First-principles data

formula & space group & system & functional & remark & result \\
\hline
TiNbCu₄Al₂ & P4/mmm & +2% biaxial strain in the (001) plane & PBEsol & doubtful & energy relative to the unstrained cell 3.455 meV/atom \\
Mn2B & I4/mcm & +3% biaxial strain in the (001) plane, other dimensions held & MACE-MPA-0 (machine-learned potential) & - & energy relative to the unstrained cell 23.71 meV/atom; mean in-plane stress, positive in tension 13.56 GPa \\
Mg₂ZnAs₂ & Ibam & -1.5% uniaxial strain along [001] & PET-OMAD-S (machine-learned potential) & - & energy relative to the unstrained cell 0.920 meV/atom; uniaxial stress, positive in tension -1.000 GPa \\
monoclinic lanthanum niobate & - & +2.25% shear strain between [100] and [010] & PET-MAD-S 1.6+D3(BJ) (machine-learned potential) & - & energy relative to the unstrained cell 1.035 meV/atom; shear stress 1.063 GPa \\
HfZrTiNi₄As₃P & Pm & +2% biaxial strain in the (001) plane, other dimensions held & MACE-MPA-0 (machine-learned potential) & - & energy relative to the unstrained cell 11.18 meV/atom; mean in-plane stress, positive in tension 5.541 GPa \\
Cu₅Zn₂Ga & I4/mmm & +3.6% uniaxial strain along [110], other dimensions held & MACE-MPA-0 (machine-learned potential) & - & energy relative to the unstrained cell 8.483 meV/atom; uniaxial stress, positive in tension 5.514 GPa \\
RbSc₅Te₈ & C2/m & -2% uniaxial strain along [100] & PBEsol & - & energy relative to the unstrained cell 1.710 meV/atom; uniaxial stress, positive in tension -0.876 GPa \\
La₂Ni₄ZnGa₃ & P4̄m2 & +2.4% uniaxial strain along [110], other dimensions held & r²SCAN & doubtful & energy relative to the unstrained cell 2.856 meV/atom \\
D022 TaPd3 & I4/mmm & +2.4% uniaxial strain along [100] & EAM (force field) & - & energy relative to the unstrained cell -2.851 meV/atom; uniaxial stress, positive in tension -2.265 GPa \\
Sc₅Cu₄Al & P4/mmm & +4.5% uniaxial strain along [100], other dimensions held & PET-OMat-S (machine-learned potential) & - & energy relative to the unstrained cell 11.82 meV/atom; uniaxial stress, positive in tension 4.608 GPa \\
carbon & R3̄m & +2.4% shear strain between [1-100] and [11-20] & BEEF-vdW & doubtful: the cell may not be fully relaxed & energy relative to the unstrained cell 6.975 meV/atom; shear stress 9.461 GPa \\
V₂Se₃ & C2/m & +1.6% uniaxial strain along [010] & r²SCAN+D3(BJ) & - & energy relative to the unstrained cell 2.641 meV/atom; uniaxial stress, positive in tension 2.722 GPa \\
HfSi₅N₈ & I4̄ & +2% biaxial strain in the (001) plane & PBEsol & - & energy relative to the unstrained cell 6.827 meV/atom; mean in-plane stress, positive in tension 5.467 GPa \\
ScAg₂O₄ & I4₁/a & +0.75% uniaxial strain along [001] & r²SCAN & - & energy relative to the unstrained cell 0.383 meV/atom; uniaxial stress, positive in tension 1.487 GPa \\
UFe₃B₂ & P6/mmm & +4.5% biaxial strain in the (0001) plane, other dimensions held & CHGNet 0.3.0 (machine-learned potential) & - & energy relative to the unstrained cell 55.34 meV/atom; mean in-plane stress, positive in tension 15.94 GPa \\
MoCuAl₂ & P4/mmm & +1.2% biaxial strain in the (100) plane & PET-MAD-S 1.6 (machine-learned potential) & - & energy relative to the unstrained cell 2.481 meV/atom; mean in-plane stress, positive in tension 2.101 GPa \\
calcium iridate & P6₃22 & +1.5% biaxial strain in the (0001) plane & LDA & doubtful & energy relative to the unstrained cell 3.394 meV/atom \\
Ni4Co2AuIn3 & Pm & -0.75% biaxial strain in the (001) plane & SevenNet-l3i5 (machine-learned potential) & - & energy relative to the unstrained cell 0.701 meV/atom; mean in-plane stress, positive in tension -0.954 GPa \\
InGaAs₂ & P3m1 & +1.6% biaxial strain in the (10-10) plane & OFR2 & - & energy relative to the unstrained cell 3.985 meV/atom; mean in-plane stress, positive in tension 1.914 GPa \\
RhNi7 & Fm-3m & -2.4% biaxial strain in the (001) plane & LDA & - & energy relative to the unstrained cell 12.85 meV/atom; mean in-plane stress, positive in tension -8.483 GPa \\
V₂TiSi₂C₅ & P3m1 & +1% biaxial strain in the (0001) plane, other dimensions held & PBEsol & - & energy relative to the unstrained cell 3.273 meV/atom; mean in-plane stress, positive in tension 4.736 GPa \\
Cs₂CoSeSF & Cm & +2% uniaxial strain along [11-20] & PET-OMat-S+D3(BJ) (machine-learned potential) & - & energy relative to the unstrained cell 1.523 meV/atom; uniaxial stress, positive in tension 1.070 GPa \\
NiSeO3 & Pnma & -3% biaxial strain in the (001) plane & MACE-MPA-0 (machine-learned potential) & not the ground state & energy relative to the unstrained cell 12.22 meV/atom; mean in-plane stress, positive in tension -5.791 GPa \\
Zr₂TiWN₄ & C2/m & -1.5% biaxial strain in the (100) plane, other dimensions held & PET-OMat-S (machine-learned potential) & - & energy relative to the unstrained cell 9.934 meV/atom; mean in-plane stress, positive in tension -10.07 GPa \\